formula	symmetry	functional	result
InZn₅Ni₆	Immm, no. 71	r2SCAN	closest Ni–Zn contact distance 2.45 Å; closest Ni–In contact distance 2.59 Å
rhombohedral nickel carbide	-	r2SCAN	closest Ni–C contact distance 1.87 Å